Calculated properties

According to DFT-PBEsol, the wurtzite GaN(10-10) surface (P63mc, No. 186) (thickness t = 5.6 Å) has an IP of 5.79 eV. Measurements on GaN (P63mc) find an ionisation energy of 7.5 eV (p-type; sum of electron affinity and band gap).

At the DFT-PBEsol level, the (11-20) face of CoPd intermetallic (R-3m, No. 166) (thickness t = 6.6 Å) shows a WF of 4.60 eV.